Simulation summary

rhodium tin antimonide Rh₄Sn₃Sb in Pm by r²SCAN → reflectivity at 450 nm 46 %, reflectivity at 550 nm 52 %, reflectivity at 633 nm 55 %, reflectivity at 650 nm 54 %
lithium scandium protactinium sulfide Li₄Sc₃PaS₈ in R-3m by r²SCAN → distance between the nearest lithium and sulfur atoms 2.60 angstrom, distance between the nearest scandium and sulfur atoms 2.61 angstrom, distance between the nearest protactinium and sulfur atoms 2.71 angstrom
platinum iridium telluride Pt₃IrTe₈ in C2/m by r²SCAN+rVV10 → CIE 1976 lightness 81, a* value -1, CIELAB b* (+ yellow, − blue) 0.00, C* value in CIELAB color space 1
Ru2CrGa in Fm-3m by r²SCAN → net magnetization 0.0 μ_B/atom
La-Mg-Pt compound LaMgPt in P-62m by r²SCAN → CIE 1976 lightness 81, a* value -4, CIELAB b* (+ yellow, − blue) 17, C* value in CIELAB color space 18
Ca2MgWO6 in C2/m by HSE → calculated smallest direct gap 4.68 eV, calculated Eg (with SOC) 4.62 eV, calculated Eg^dir (with SOC) 4.65 eV
GeIrS₃ in P2₁/m by r²SCAN+rVV10 → electron occupation of the 4s subshell per germanium atom 1.6, occupied Ge 4s band center relative to the Fermi level -7.81 eV, electron occupation of the 4p subshell per germanium atom 2.1, electron occupation of the 5d subshell per iridium atom 7.6, occupied Ir 5d band center relative to the Fermi level -3.03 eV, electron occupation of the 3p subshell per sulfur atom 4.4
Sc₂Na₂Sb₂O in I4/mmm by r²SCAN → formation energy per atom -1.5 eV atom⁻¹
scandium copper silicide Sc₂CuSi in Amm2 by r²SCAN → free-carrier plasma frequency 2.65 eV, vF,rms 3.35 ×10⁵ m/s, ρ·λ 24.6 ×10⁻¹⁶ Ω m², minimum unscreened plasma frequency 1.87 eV, largest principal value of ωp 3.68 eV, resistivity scaling figure of merit ρλ for the best axis 13.7 ×10⁻¹⁶ Ω m²
L12 TaCo3 in Pm-3m by r²SCAN + SOC → spin-only magnetisation 0.45 T
TiMoGa in I4/mmm by r²SCAN → free-carrier plasma frequency 4.71 eV, vF,rms 5.21 ×10⁵ m/s, ρ·λ 12.1 ×10⁻¹⁶ Ω m², minimum unscreened plasma frequency 4.19 eV, largest principal value of ωp 4.95 eV, resistivity scaling figure of merit ρλ for the best axis 11.6 ×10⁻¹⁶ Ω m²
lithium silver cerium chloride LiAgCeCl₆ in P-31c by HSE → calculated band gap 2.2 eV
scandium iron boride ScFe₄B₂ in Cmmm by r²SCAN → magnetic moment at the Sc site -0.19 Bohr magnetons, magnetic moment at the B site -0.10 Bohr magnetons
Y-Ag-Zn-Ga compound Y₂AgZn₃Ga₄ in P-4m2 by r²SCAN → electron occupation of the 4s subshell per gallium atom 1.3, occupied Ga 4s band center relative to the Fermi level -6.76 eV, electron occupation of the 4p subshell per gallium atom 2.8, occupied Ga 4p band center relative to the Fermi level -3.03 eV
Nb₃CP in Cmcm by r²SCAN → reflectivity at 450 nm 52 %, reflectivity at 550 nm 53 %, reflectivity at 633 nm 53 %, reflectivity at 650 nm 53 %
C₂₈H₃₂O₄S₂ in P-1 by r²SCAN+rVV10 → mean atoms-in-molecules (AIM) charge on C 0.13 e, mean atoms-in-molecules (AIM) charge on H 0.02 e, mean atoms-in-molecules (AIM) charge on O -1.19 e, mean atoms-in-molecules (AIM) charge on S 0.28 e